MS0 run on GdScGe (space group No. 139) finished: density of states within about 0.2 eV of the Fermi energy = 0.452 states/eV per atom, spin polarization ratio near the Fermi energy = 56.47 %, largest local spin magnetic moment μ_spin = 7.119 μB
DFT (PBEsol) run on (010)-oriented Au3Ge2 surface (space group No. 2), film 15.8 angstroms in thickness (remark: doubtful) finished: density of states within about 0.2 eV of the Fermi energy = 0.407 states/eV per atom
HSE06 hybrid DFT run on Mn3Fe2Co2 (space group No. 160) finished: density of states within about 0.2 eV of the Fermi energy = 0.894 states/eV per atom
vdW-DF2 run on MoIr2, thin (001)-oriented layer, approximately 11 Å in thickness, {0001}-oriented in the parent hexagonal frame, cobalt in place of the outermost iridium finished: density of states within about 0.2 eV of the Fermi energy = 0.996 states/eV per atom, spin polarization ratio near the Fermi energy = -14.15 %, largest local spin magnetic moment μ_spin = 1.237 μB
r2SCAN+SOC run on Sc4HfRu (space group No. 123) finished: density of states within about 0.2 eV of the Fermi energy = 0.909 states/eV per atom
r2SCAN meta-GGA run on Pt3Sn (space group No. 194) finished: density of states within about 0.2 eV of the Fermi energy = 0.530 states/eV per atom
r2SCAN meta-GGA run on (100)-oriented TiNb2 surface (space group No. 139), film 11.4 angstroms in thickness finished: density of states within about 0.2 eV of the Fermi energy = 1.199 states/eV per atom
HSE12s+SOC run on MgZrSb (space group No. 139) finished: density of states within about 0.2 eV of the Fermi energy = 0.459 states/eV per atom
r2SCAN+SOC run on (110)-oriented Ag2In3Bi surface (space group No. 42), film 9.9 angstroms in thickness finished: density of states within about 0.2 eV of the Fermi energy = 0.370 states/eV per atom
HSE06 hybrid DFT run on Mo, thin (001)-oriented layer, ~8 Å thick, outermost Mo replaced by Fe (remark: doubtful) finished: density of states within about 0.2 eV of the Fermi energy = 0.635 states/eV per atom, spin polarization ratio near the Fermi energy = 2.52 %
DFT (PBEsol) run on Pt5Sn (space group C2/m), (100) surface, 8.3 Å film finished: density of states within about 0.2 eV of the Fermi energy = 1.036 states/eV per atom
r2SCAN meta-GGA run on Sr2Pt2In (space group C2/c), (010) surface, 11.9 Å film finished: density of states within about 0.2 eV of the Fermi energy = 0.418 states/eV per atom
HSE06 hybrid DFT run on BaAg2Al2 (space group No. 129) finished: density of states within about 0.2 eV of the Fermi energy = 0.552 states/eV per atom
r2SCAN+D3(BJ)-ATM run on Ba2Pt2In (space group C2/c), (100) surface, 10.1 Å film finished: density of states within about 0.2 eV of the Fermi energy = 0.532 states/eV per atom
DFT (PBEsol) run on Mg3Ir2RhGa3 (space group P-62m), (10-10) surface, 18.8 Å film finished: density of states within about 0.2 eV of the Fermi energy = 0.396 states/eV per atom
DFT (PBEsol) run on (001)-oriented IrNi2 surface (space group No. 139), film 5.1 angstroms in thickness (remark: doubtful) finished: density of states within about 0.2 eV of the Fermi energy = 1.984 states/eV per atom
WC run on (100)-oriented ZrIn3 surface (space group No. 139), film 10.6 angstroms in thickness finished: density of states within about 0.2 eV of the Fermi energy = 0.756 states/eV per atom
DFT (PBEsol) run on PtNi2, thin (001)-oriented layer, ~11 Å thick, outermost Ni replaced by Fe finished: density of states within about 0.2 eV of the Fermi energy = 1.279 states/eV per atom, spin polarization ratio near the Fermi energy = -59.47 %, largest local spin magnetic moment μ_spin = 3.151 μB
DFT (PBEsol) run on (11-20)-oriented NbAu2Ag surface (space group No. 160), film 8.7 angstroms in thickness finished: density of states within about 0.2 eV of the Fermi energy = 0.642 states/eV per atom
DFT-LDA run on Ti2MoCu (space group P4/mmm) finished: density of states within about 0.2 eV of the Fermi energy = 0.980 states/eV per atom, average v_F = 3.208 10⁵ m/s
HSE06 hybrid DFT run on (110)-oriented CaNiGa2 surface (space group No. 63), film 7.4 angstroms in thickness (remark: doubtful) finished: density of states within about 0.2 eV of the Fermi energy = 0.256 states/eV per atom
HSE06 hybrid DFT run on (001)-oriented LaPdGe2 surface (space group No. 63), film 8.8 angstroms in thickness finished: density of states within about 0.2 eV of the Fermi energy = 0.335 states/eV per atom
r2SCAN meta-GGA run on (100)-oriented Sr2MgRhO6 surface (space group No. 87), film 11.0 angstroms in thickness (remark: not the ground state) finished: density of states within about 0.2 eV of the Fermi energy = 0.259 states/eV per atom, spin polarization ratio near the Fermi energy = -99.65 %, largest local spin magnetic moment μ_spin = 1.126 μB
DFT (PBEsol) run on (110)-oriented Hf2Pd3Ag surface (space group No. 99), film 7.3 angstroms in thickness finished: density of states within about 0.2 eV of the Fermi energy = 0.558 states/eV per atom